## W2Re4CN in P-6m2, gap: HSE06, wavelength: 365, period: 100, width: 30, height: 150
PBEsol, with independent particles results
n (film, λ = 365 nm): 4.12
extinction coefficient κ of the film at a wavelength of 365 nm: 2.77

## MgHf2RhPt2Sb3 in P3m1, gap: own, wavelength: 365, period: 100, width: 30, height: 150
r2SCAN, with independent particles results
n (film, λ = 365 nm): 3.64
extinction coefficient κ of the film at a wavelength of 365 nm: 2.41

## Ti4Li2O9 in P-3c1, gap: G0W0, wavelength: 365, pitch: 164, height: 292
r2SCAN with the gap of G0W0@r2SCAN, with independent particles results
n (film, λ = 365 nm): 2.37
extinction coefficient κ of the film at a wavelength of 365 nm: 0.00

## AuSr3Si3 in C2/m, gap: HSE06, wavelength: 365, period: 100, width: 30, height: 150
r2SCAN, with independent particles results
n (film, λ = 365 nm): 2.38
extinction coefficient κ of the film at a wavelength of 365 nm: 2.12